amorphous Ga-Zn oxide (Ga:Zn = 1:1), Ga atom (bonded to 4 O; 2.94 Å from the defect) at an O vacancy (charge +2; the missing O was bonded to 2 Ga and 1 Zn; nearest metals Zn at 2.5 Å, Ga at 2.9 Å, Ga at 2.9 Å, Zn at 2.9 Å and Ga at 3.1 Å)
functional: LAK on r²SCAN geometries
remark: such values missed their lab check; a learned potential made the glass; includes a lasting rearrangement of the glass
quadrupole coupling C_Q of ⁷¹Ga: -33.8 MHz

reaction Ru(dmpd)2* + O* → Ru(CH3C(CH)CHC(CH2)CH3)(dmpd)* + OH* on Ru(10-15) precovered with 5.9 O per nm², 1.69 nm² cell, dmpd: 2,4-dimethylpentadienyl
functional: harmonic transition-state theory on RPBE//rev-vdW-DF2
remark: the layer rearranges into a higher form than its reference, and a lower one may exist; the search may have missed a lower arrangement of the layer; may be too fast, as any rise to the separated fragments isn't counted
log10 of the forward rate constant in s⁻¹ (200 °C, per site at unit coverages): -2.8
log10 of the forward rate constant in s⁻¹ (300 °C, per site at unit coverages): -0.1
log10 of the forward rate constant in s⁻¹ (400 °C, per site at unit coverages): 1.9

aqueous conversion of [Ge(C7H4O3)(OH)4]²⁻ (octahedral, singlet, ligand bound by 1 carboxyl O and 1 phenolic O) to [Ge(C7H4O3)(OH)4]²⁻ (trigonal bipyramidal, singlet, ligand bound by 1 phenolic O), ligand, in any protonation state: salicylate
functional: r²SCAN-D4/SMD//B3LYP-D4 with no outer waters
remark: not checked against measurements
standard Gibbs energy change at 25 °C: 16.0 kJ/mol

Rh(111) (clean surface), ordered monolayer of the phosphonic acid C6H7O3P (R-PO(OH)2 → RPO3* + H2, R = phenyl), 3.22 molecules per square nanometre, with 1 in the computational cell
functional: rev-vdW-DF2
remark: not checked against measurements
reaction energy per molecule (from the uncoated surface and the gas, negative if favourable): -1.11 eV
reaction energy per area (from the uncoated surface and the gas, negative if favourable): -3.6 eV/nm²
work function of the uncoated surface: 5.46 eV